DFT results

According to hybrid DFT (HSE06), YScIn2N4 (P2/m, #10) has a calculated band gap of 2.84 eV.